Simulation summary

Crystal	Case	Method	Remark	Bader effective charge of silicon in the ground state [e]	Bader charge of Si with the core hole (hole charge included) [e]
α-cristobalite SiO2(101) with 2.4 OSiMe3 and 2.4 OH per nm²	surface Si atom (bonded to O and 2 C, and to O of the adsorbate; 1.4 Å below the adsorbate-free surface's top heavy atom) beside reacted EtCOOH (turned into C4H9O2 (with CH3 from the slab, on Si)), coverage 0.61 per nm²	r2SCAN on r2SCAN+rVV10 geometries	one of several forms of this termination; other products may be lower	3.00	2.59